rev-vdW-DF2 predicts that BaMgAsH [P4/nmm] has a calculated lowest direct band-gap energy E_dir of 1.548 eV.